Within DFT-LDA, a gallium atom occupying a mercury lattice site (next to 1 Se and 5 Te) in monoclinic SnHgSeTe (space group Pm, No. 6) (-1.6% biaxial strain in the (100) plane ({100} in the parent tetragonal cell), 1/8 doping) (remark: doubtful) is found to have a substitutional energy of -0.3 eV.
Within GGA-PBE, Sb substituting for Ge (site 1 of 2) in Si3CGe2 (space group P3m1) (1 in 8) (remark: doubtful: it includes the strain energy of another functional's geometry) is found to have a substitutional energy of 1.1 eV.
A niobium atom occupying a molybdenum lattice site (site 1 of 2) in tetragonal CaPbMo2O8 (space group I-4, No. 82) (1 in every 4 substituted) was studied in PET-MAD-S 1.6 (machine-learned potential), where its substitutional energy equals -0.4 eV.
A germanium atom occupying an aluminum lattice site (next to 2 Al, 4 Cu and 4 Ru) in tetragonal RuCuAl3 (space group I4mm, No. 107) (1 in every 15 substituted) was studied in optB88-vdW (remark: doubtful: it includes the strain energy of another functional's geometry), where its substitutional energy equals 1.4 eV.
A tin atom occupying an aluminum lattice site in tetragonal NaAlSi (space group P4/nmm, No. 129) (1 in every 8 substituted) was studied in GGA-PBE (remark: doubtful: it includes the strain energy of another functional's geometry), where its substitutional energy equals 0.9 eV.
A silicon atom occupying an aluminum lattice site in Ti2AlC MAX phase (1 in every 8 substituted) was studied in GGA-PBEsol (remark: doubtful: it includes the strain energy of another functional's geometry), where its substitutional energy equals -0.6 eV.
F substituting for N (site 2 of 4) in TiMo7N8 (space group P3m1) (1 in 16) was studied in PET-MAD-S 1.6 (machine-learned potential), where its substitutional energy equals -0.5 eV.
An arsenic atom occupying a selenium lattice site in orthorhombic palladium diselenide (space group Pbca, No. 61) (1 in every 16 substituted) was studied in rVV10, where its substitutional energy equals -0.2 eV.